DFT results

Ag₄Cu₃Al in R3m, rhombohedral, (11-20)-oriented surface, d_slab = 5.6 Å | HSE06 (remark: doubtful: the k-mesh, or the interpolation on it, may be too coarse) | DOS near EF (about ±0.2 eV) 0.236 states/eV per atom
Mg₃Ga in Pm-3m, cubic, (111)-oriented surface, d_slab = 12.4 Å | r²SCAN (remark: doubtful) | DOS near EF (about ±0.2 eV) 0.372 states/eV per atom